First-principles data

amorphous InGaZnO4 of low density (4.75 g/cm³), nearest metal to an H on metal at an O vacancy holding one H (charge -1; with two electrons trapped on metals) | r2SCAN ΔSCF (remark: not checked against measurements; a learned potential made the glass; without the cell's charged background, about 0.2 eV higher per unit of positive charge; some sites may ionize in a larger cell; some sites aren't minima in HSE06; most sites are probably less stable than at charge +1) | core-level In 3d binding-energy shift (relative to its element's mean in the defect-free film, mean over 4 sites where that is In): 0.08 eV | core-level In 3d binding-energy shift (relative to its element's mean in the defect-free film, lowest of 4 sites where that is In): -0.39 eV | core-level In 3d binding-energy shift (relative to its element's mean in the defect-free film, highest of 4 sites where that is In): 0.35 eV
glassy In₂O₃, In atom (neighbours O at 2.08, 2.13, 2.31, 2.40 and 2.61 Å; H at 1.81 Å; nearest metal In at 3.22 Å; 1.81 Å from the defect) at an O vacancy holding one H (charge +1; as H on metal; the missing O was bonded to 3 In; nearest metals In at 1.9 Å, In at 2.3 Å, In at 2.4 Å, In at 3.4 Å and In at 4.0 Å) | HSE06 ΔSCF on r2SCAN geometries (remark: not checked against measurements; a learned potential made the glass; without the cell's charged background, about 0.2 eV higher per unit of positive charge) | core-level In 3d binding-energy shift (relative to its element's mean in the defect-free film): 0.45 eV